First-principles data

r²SCAN predicts that Ba24LaO25 [R-3m] has an average volume per atom of 21.1 Å³/atom.
vdW-DF-cx predicts that Sb(SeO3)F3 [C2/m, no. 12] has a net magnetization of 0.00 Bohr magnetons per atom.